* amorphous InLaO_x with In/La = 5/1 (atomic ratio): DFT (r2SCAN) (remark: a learned potential made the glass; not checked against measurements) fraction of La atoms with coordination number 6 8 %, fraction of La atoms with coordination number 7 42 %, fraction of La atoms with coordination number 8 40 %, fraction of La atoms with coordination number 9 10 %